compound, system, method, remark, zero-point-corrected log10 of the reverse reaction rate in s⁻¹ at 125 °C, zero-point-corrected log10 of the reverse reaction rate in s⁻¹ at 400 °C
a regular Si-O bond near the interface of amorphous La2O3 on amorphous SiO2, "2.7 Å into the amorphous SiO2 from interface 1, total charge 0, reaction: Si-O + H2O → Si-OH + H-O", HSE06 + transition-state theory with a kT/h prefactor, "one path at one site in one model; more than one step, with one saddle converged; not checked against measurements", -9.8, -0.3
an N dangling bond (backed by three Ga) near the interface of Si3N4 on the polar faces of GaN, "0.9 Å into the GaN from interface 2, the N face, (000-1), of GaN against Si3N4, total charge 0, reaction: N• + H2 → N-H + H", HISS + transition-state theory with a kT/h prefactor, "one path at one site in one model; the released atom ends up bonded, not free; not checked against measurements", -0.5, 5.2
near-interface oxygen vacancy in a-SiO2/a-InGaZnO4, "6.4 Å into the amorphous InGaZnO4 from interface 1, total charge 0, reaction: the O vacancy + H2 → 2 H on its cations", r2SCAN+rVV10 + transition-state theory with a kT/h prefactor, one path at one site in one model; may include a change elsewhere in the stack; not checked against measurements, -2.7, 3.9
"N dangling bond bonded to two Si and one Al, close to the interface of Si3N4 on polar Al0.25Ga0.75N faces", "1.2 Å into the amorphous Si3N4 from interface 1, the metal face, (0001), of Al0.25Ga0.75N against Si3N4, total charge 0, reaction: N• + H2 → N-H + H", r2SCAN + transition-state theory with a kT/h prefactor, "one path at one site in one model; the released atom ends up bonded, not free; an end point may not be fully relaxed; not checked against measurements", 7.0, 9.6
"an As dangling bond (backed by one As, one Ga and one In) near the interface of Al2O3 on As-terminated In0.5Ga0.5As(001)", "1.3 Å into the In0.5Ga0.5As from interface 1, the upper As-terminated (001) face of In0.5Ga0.5As against Al2O3, total charge 0, reaction: As• + H2O → As-OH + H", HISS + transition-state theory with a kT/h prefactor, "one path at one site in one model; the released atom ends up bonded, not free; an end point may not be fully relaxed; may include a change elsewhere in the stack; more than one step, with one saddle converged; not checked against measurements", 1.4, 6.3
an O vacancy near the interface of amorphous HfO2 on amorphous InGaZn4O7, "1.0 Å into the amorphous HfO2 from interface 1, total charge 0, reaction: the O vacancy + H2 → 2 H on its cations", HSE06 + transition-state theory with a kT/h prefactor, one path at one site in one model; not checked against measurements, -8.0, 0.8
near-interface oxygen vacancy in a-Al2O3/a-InGaZn4O7, "6.4 Å into the amorphous InGaZn4O7 from interface 1, total charge +1, reaction: H in the O vacancy → the vacancy + H on a nearby anion", r2SCAN + transition-state theory with a kT/h prefactor, one path at one site in one model; the products have a lower arrangement; not checked against measurements, 2.2, 6.8
a Si dangling bond (backed by two Si and one O) near the interface of HfSiO4 on Si(001), "0.6 Å into the Si from interface 2, the lower (001) face of Si against HfSiO4, total charge 0, reaction: Si• + H2O → Si-OH + H", r2SCAN+rVV10 + transition-state theory with a kT/h prefactor, "one path at one site in one model; the bonds that change differ from those named; the released atom ends up bonded, not free; the products have a lower arrangement; not checked against measurements", 5.0, 8.5